Computed values

Q: What does LAK on r2SCAN geometries give for a Ga atom (bonded to 4 O; 2.76 Å from the defect) at interstitial H (charge -1; as a hydroxyl; nearest metals Ga at 2.3 Å, Zn at 2.4 Å, Zn at 2.7 Å, Ga at 2.8 Å and In at 2.9 Å) in amorphous InGaZnO$_{4}$ with a low mass density of 5.53 g cm⁻³ (remark: such values missed their lab check; a learned potential made the glass; metals trap two of the electrons, and in HSE06 such forms are almost never as stable as charge +1)?
A: The C_Q(⁷¹Ga) is 15.6 MHz.